Calculated properties

| compound | space group | system | theory | result |
|---|---|---|---|---|
| zinc-blende boron phosphide | F-43m, cubic | +2% uniaxial strain along [111], other dimensions held | LDA | strain energy per atom 5.831 meV per atom; uniaxial tensile stress (negative in compression) 8.211 GPa |
| SiC (silicon carbide) | P3m1, trigonal | -1.5% biaxial strain in the (0001) plane | PET-OMat-S (machine-learned potential) | strain energy per atom 8.478 meV per atom; average in-plane stress (tensile positive) -8.702 GPa |
| zinc-blende ZnS | F-43m, cubic | +2% biaxial strain in the (001) plane | PET-OMAD-S (machine-learned potential) | strain energy per atom 4.148 meV per atom; average in-plane stress (tensile positive) 1.723 GPa |
| 2H-SnS2 | P-3m1 | -0.75% biaxial strain in the (0001) plane | MACE-MPA-0+D3(BJ) (machine-learned potential) | strain energy per atom 1.417 meV per atom; average in-plane stress (tensile positive) -1.396 GPa |
| Zn₂SSe | P3m1, trigonal | +1.6% biaxial strain in the (0001) plane | Stillinger-Weber (force field) | strain energy per atom 4.504 meV per atom; average in-plane stress (tensile positive) 2.086 GPa |
| SiGe | P-3m1, trigonal | +3.6% uniaxial strain along [0001], other dimensions held | Tersoff (force field) | strain energy per atom 14.30 meV per atom; uniaxial tensile stress (negative in compression) 5.833 GPa |
| hcp magnesium | P6₃/mmc, hexagonal | +3% biaxial strain in the (0001) plane | MEAM (force field) | strain energy per atom 8.788 meV per atom; average in-plane stress (tensile positive) 1.889 GPa |
| hcp Ag | P63/mmc | -0.5% biaxial strain in the (0001) plane | PET-MAD-S 1.6 (machine-learned potential) | strain energy per atom 0.443 meV per atom; average in-plane stress (tensile positive) -0.826 GPa |